{"compound": "Br2 H5 N1", "space_group": "Imm2", "method": "vdW-DF3-opt1", "shear modulus (Hill average) [GPa]": 5.21, "Young's modulus (Hill average) [GPa]": 14.03, "Poisson's ratio (Hill average)": 0.347}
{"compound": "HfCo3Zn2", "space_group": "P4/mmm", "method": "DFT-r2SCAN", "remark": "doubtful; without LO-TO splitting", "highest zone-center phonon [cm-1]": 222}